Calculated properties

Crystal, Space group, System, Method, Result
tetragonal CaPtSi₃, No. 107, -, LDA, DOS within ~0.2 eV of EF 0.278 states/eV per atom
orthorhombic ZrPtPdAu, No. 47, -, GGA-PBEsol, DOS within ~0.2 eV of EF 1.179 states/eV per atom; average vF 2.164 10⁵ m/s
monoclinic HfZr₂MoN₄, No. 10, -, HSE, DOS within ~0.2 eV of EF 0.161 states/eV per atom
1T-palladium diselenide, No. 164, +2.25% shear strain between [0001] and [1-100], r²SCAN, DOS within ~0.2 eV of EF 0.371 states/eV per atom; average vF 5.058 10⁵ m/s; strain energy per atom 0.477 meV per atom; shear stress component 0.294 GPa